Within HSE, In2AgNaSe4 (space group Aem2, no. 39) is found to have a calculated band gap of 1.03 eV.
Ni5RuWTa (space group Amm2, no. 38) was studied in HSE, where its calculated band gap equals 0.00 eV.
Within PBE0@PBE, PtZrS4 (space group P2/m, no. 10) is found to have a calculated band gap of 1.99 eV.
Al3InN2As2 (space group Cm, no. 8) was studied in r²SCAN, where its calculated band gap equals 0.00 eV.
TaZrSe2Te2 (space group P-3m1, no. 164) (at 0.5 GPa) was studied in HSE06+D3(BJ), where its calculated band gap equals 0.00 eV.
Se (space group Cmme) was studied in optPBE-vdW, where its calculated band gap equals 0.53 eV. As measured, Se (hexagonal, P3121) has a band gap of 1.74 eV (300 K, direct).
InAg2F5 (space group Cmcm, no. 63) (-0.5% biaxial strain in the (010) plane) was studied in GW (G0W0@HSE06), where its calculated band gap equals 4.49 eV.
Co10WNb (space group P312, no. 149) (at 1.5 GPa) was studied in r²SCAN, where its calculated band gap equals 0.00 eV.
Pt2TiS2Se4 (space group Cm, no. 8) was studied in vdW-DF, where its calculated band gap equals 0.52 eV.
Within WC, Bi4Ag2Ba3 (space group C2/m, no. 12) (on the lattice of Ba3Ag2Sb4) is found to have a calculated band gap of 0.00 eV.
Within HSE, AgLi5O4 (space group C2/m, no. 12) is found to have a calculated band gap of 2.93 eV.
Within GW (G0W0@HSE06), Zr2N2O (space group I4/mmm, no. 139) (+2% biaxial strain in the (100) plane) is found to have a calculated band gap of 3.29 eV.
Within HSE, PtCePO (space group P4/nmm, no. 129) (at 16 GPa) is found to have a calculated band gap of 0.00 eV.
Within HSE, rock-salt GaTe (-0.75% uniaxial strain along [001]) is found to have a calculated band gap of 0.00 eV. In the lab, unstrained GaTe (layered, C2/m) shows a band gap of 1.66 eV (300 K).
Within HSE, HgAu2SiSSe3 (space group Cm, no. 8) is found to have a calculated band gap of 1.56 eV.
PbPt5P (space group P4/mmm, no. 123) (+2.4% biaxial strain in the (110) plane) was studied in r2SCAN+rVV10, where its calculated band gap equals 0.00 eV.
Cd4OTe3 (space group P3m1) was studied in HSE12, where its calculated band gap equals 0.70 eV.
Within MS1, Pb4PdPtBa2 (space group Amm2, no. 38) is found to have a calculated band gap of 0.00 eV.
Within MS-B86bl, MgCd2WN4 (space group I-42m) (on the lattice of MgZn2WN4) is found to have a calculated band gap of 2.03 eV.
AlB2 (space group P6/mmm) (on the lattice of MgB2) was studied in HSE, where its calculated band gap equals 0.00 eV.
Rb2TeBr2Cl2I2 (space group C2/m) (-3% uniaxial strain along [010]) was studied in evGW0@r2SCAN, where its calculated band gap equals 3.52 eV.
Bi2Sc6SbS3 (space group C2/m, no. 12) was studied in HSE, where its calculated band gap equals 0.00 eV.
CoMoNb (space group P2/m, no. 10) was studied in r²SCAN, where its calculated band gap equals 0.00 eV.
Au2AgAsTe4 (space group I-42m, no. 121) was studied in HSE, where its calculated band gap equals 0.00 eV.